Calculated properties

r2SCAN+rVV10 gives the Ba2Sb2Te3(11-20) surface [R-3m] a surface energy of 0.43 J/m².
r²SCAN predicts that the LiAg2VO4(001) surface [Pmn2_1] has a surface energy of 0.54 J/m².
r2SCAN+rVV10 gives the chalcopyrite CdSnSb2(100) surface a surface energy of 0.57 J/m².
r²SCAN predicts that the RbB2F7(010) surface [C2] has a surface energy of 0.12 J/m².
r²SCAN gives the CrRu4Ga2Al(100) surface [P4/mmm] a surface energy of 2.23 J/m².
r²SCAN gives the (102) surface of ZrWN2 [Pnma] a surface energy of 2.17 J/m².
r²SCAN gives the Mn4CoGe(110) surface [P4_2/mmc] a surface energy of 1.39 J/m².
r²SCAN gives the SrAu2S2(100) surface [I4_1/amd] (remark: perhaps lowered by a distortion) a surface energy of 0.50 J/m².